Calculated properties

According to optPBE-vdW, a neutral v_Sb center (site 1 of 5) in triclinic BiSb₅Se₆Te₃ (P1) (supercell size: 30 atoms, reference: pure elements) (remark: doubtful: it includes the strain energy of another functional's geometry) has an energy of formation of 1.6 eV.
At the PBEsol level, a neutral Ir_Rh center in hexagonal Pu₂Ir₃Rh₃B₄ (P6/mmm) (supercell size: 24 atoms, reference: pure elements) shows an energy of formation of 0.1 eV.
At the r2SCAN level, a neutral Te vacancy (site 3 of 6) in WMo3S2Te6 (Cm) (24-atom cell, from the pure elements) (remark: doubtful: it includes the strain energy of another functional's geometry) shows an energy of formation of 2.8 eV.
According to SOGGA, a neutral C vacancy in Sn2Ge3C (Cm) (30-atom cell, from the pure elements) (remark: doubtful: it includes the strain energy of another functional's geometry) has an energy of formation of -1.9 eV.
At the HSE06 level, a neutral Pd_Sr center (16-fold site) in monoclinic Sr₃Pd₈Au (C2/m) (supercell size: 36 atoms, reference: pure elements) (remark: doubtful: it includes the strain energy of another functional's geometry) shows an energy of formation of 2.7 eV.
At the r²SCAN+rVV10 level, a neutral v_Ni center (6-fold site) in rhombohedral W₄Ni₉ (R-3m) (supercell of 52 atoms, under nickel-rich conditions) shows an energy of formation of 1.6 eV.
According to PBEsol, a neutral Ag-on-Zn antisite (site 3 of 3) in Ca2AgZn4Ge3 (P-4m2) (30-atom cell, from the pure elements) has an energy of formation of 0.3 eV.
According to AM05, a neutral v_Cs center (site 1 of 2) in trigonal Cs₃As₂Cl₉ (P-3m1) (supercell size: 28 atoms, reference: pure elements) (remark: doubtful: it includes the strain energy of another functional's geometry) has an energy of formation of 5.5 eV.
According to HSE06, a neutral v_Sn center in tetragonal Sr₂Cu₄SnGe₃ (P-4m2) (supercell size: 40 atoms, reference: pure elements) (remark: doubtful: it includes the strain energy of another functional's geometry) has an energy of formation of 1.1 eV.
At the revTPSS level, a neutral N interstitial in Mg4Ga2N (I41/amd) (28-atom cell, from the pure elements) (remark: doubtful: it includes the strain energy of another functional's geometry) shows an energy of formation of -0.3 eV.
According to PET-OMat-S (machine-learned potential), a neutral Te_S center (site 2 of 2) in orthorhombic Zn₄S₃Te (Amm2) (supercell size: 32 atoms, reference: pure elements) has an energy of formation of 0.7 eV.
According to MACE-MPA-0 (machine-learned potential), a neutral v_O center in hexagonal Rb₃OI (P6₃/mmc) (supercell size: 30 atoms, reference: pure elements) has an energy of formation of 3.7 eV.
According to rVV10, a neutral W-on-Te antisite (next to 2 Mo and 1 W) in WMo3Se6Te2 (Pm) (24-atom cell, from the pure elements) has an energy of formation of 4.5 eV.
At the PET-OMat-S (machine-learned potential) level, a neutral Cuᵢ center in tetragonal InGa₅P₆ (P-4m2) (supercell size: 24 atoms, reference: pure elements) shows an energy of formation of 1.5 eV.
At the HSE06 level, a neutral v_Pt center (site 1 of 5) in tetragonal NbMoPt₁₄ (P4/mmm) (supercell size: 32 atoms, reference: pure elements) (remark: doubtful: it includes the strain energy of another functional's geometry) shows an energy of formation of 1.3 eV.
According to LDA, a neutral v_Pt center (next to 3 Co, 7 Ni and 2 Pt) in monoclinic Co₂Pt₃Ni₄ (C2/m) (supercell size: 36 atoms, reference: pure elements) (remark: doubtful: it includes the strain energy of another functional's geometry) has an energy of formation of 2.7 eV.